Calculated properties

| Crystal | Space group | System | Functional | Remark | EA [eV] |
|---|---|---|---|---|---|
| scheelite-type CrO4Sr | - | (001) facet, t_film = 6.1 Å | r2SCAN meta-GGA | - | 4.35 |
| AuCs2CuSe2 | C2/m | (010) facet, t_film = 10.8 Å | SG4 | - | 1.02 |
| CaGeO6Se | P312 | (11-20) facet, t_film = 9.8 Å | DFT-LDA | - | 5.17 |
| F3HMgRb2 | - | (100)-oriented film, ~10 Å thick ({100} of the parent tetragonal lattice), outermost Rb replaced by K | HSEsol | - | 0.68 |
| BiIn3Sb2Te9 | Cm | sheet, 2 layers | HSE12s | doubtful | 4.97 |
| Al2BaTe4 | P4/nbm | (101) facet, t_film = 7.8 Å | GGA-PBEsol | - | 3.50 |
| As2Ga5N2Sb | R3m | (11-20) facet, t_film = 3.7 Å | WC | - | 3.56 |
| HfS4Sn | - | free-standing 2D crystal | DFT-LDA | - | 5.94 |
| Ge2Si5 | C2/m | (001) facet, hydrogen-terminated film, 17.6 Å thick | r2SCAN meta-GGA | - | 3.65 |
| C3NH5Br | P-1 | free-standing 2D crystal, thickness of 2 layers | HISS | - | 2.54 |
| Cd2Hg2MgTe5 | Imm2 | (100) facet, t_film = 9.2 Å | GGA-PBEsol | - | 4.07 |
| GeO4Ti | C2/m | (110) facet, t_film = 7.0 Å | GGA-PBEsol | - | 4.80 |
| CdS2Zn | Pna2_1 | (100) facet, t_film = 10.2 Å | GGA-PBEsol | - | 4.19 |
| CrCu2Se4 | P-42m | free-standing 2D crystal, 1-layer slab | DFT-LDA | - | 5.00 |
| Pb2SSnTe2 | P-3m1 | (11-20) facet, t_film = 8.8 Å | HSEsol | - | 3.60 |
| Na2O3Ti | - | (001)-oriented film, ~8 Å thick, outermost Na replaced by Li | GGA-PBEsol | - | 2.66 |
| Ca5O6Sr | C2/m | (010) facet, t_film = 10.3 Å | HSE06 hybrid DFT | - | 1.18 |
| LiRb2S4V | Fddd | (010) facet, t_film = 16.3 Å | GGA-PBEsol | - | 4.11 |
| ZnTiO3 | P-1 | (100) surface, 9.9 Å film | r2SCAN+D3(BJ) | - | 3.20 |
| Pb2SeTe | P4/nmm | (001) facet, t_film = 12.6 Å | r2SCAN meta-GGA | - | 3.68 |
| As3GeInZn | Cm | (010) facet, t_film = 8.2 Å | GGA-PBEsol | - | 4.45 |
| AuLaO | P4/nmm | (101) facet, t_film = 3.5 Å | AM05 | - | 2.06 |
| KLuO2 | P6_3/mmc | (11-20) facet, t_film = 5.0 Å | HSE06 hybrid DFT | - | 1.13 |
| Ba4ClSbTe2 | I4/mmm | (100) facet, t_film = 13.7 Å | r2SCAN+D3(BJ)-ATM | - | 2.37 |
| SnZrBr6 | C2/m | sheet, 2 layers | rVV10 | - | 4.56 |
| HfZr3S8 | - | sheet | N12 | - | 5.10 |
| AlAs2Ga4P3 | R3m | (11-20) facet, t_film = 7.8 Å | HISS+SOC | - | 3.92 |
| CaO8V2Zr | I-4m2 | (100) facet, t_film = 3.5 Å | r2SCAN meta-GGA | - | 4.26 |
| AlO6ScY2 | P2_1/c | (010) facet, t_film = 5.5 Å | GGA-PBEsol | - | 2.55 |
| SnSi6C | Cm | (010) surface, 3.6 Å film | DFT-LDA | - | 4.41 |
| Pb3STe3Zn | Amm2 | (010) facet, t_film = 11.8 Å | HSE06 hybrid DFT | - | 3.55 |
| SrAsH | P21/m | (110) surface, 9.5 Å film | GGA-PBEsol | - | 2.88 |